With transition-state theory on r2SCAN+rVV10 (no better than guessing on published processes), we obtain for the initial uptake of tetrakis(dimethylamido)hafnium after the inhibitor 1,3-dimethylimidazol-2-ylidene (100 Pa; a layer with a one-molecule gap in each cell wherever it stays) on clean W(110) vs. amorphous HfO2 with 6.7 OH/nm² (precursor pressure of 10 Pa) (remark: this method missed its lab check on sticking probabilities; first steps on ideal surfaces, not a film's selectivity; one patch of a glass that a learned potential made; this approach missed its lab check on selectivity; uptake on W(110) is rough) a decadic logarithm of the uptake rate ratio r(W(110))/r(HfO2) at 150 °C of -5.4, a decadic logarithm of the uptake rate ratio r(W(110))/r(HfO2) at 250 °C of -6.4 and a decadic logarithm of the uptake rate ratio r(W(110))/r(HfO2) at 350 °C of -7.0.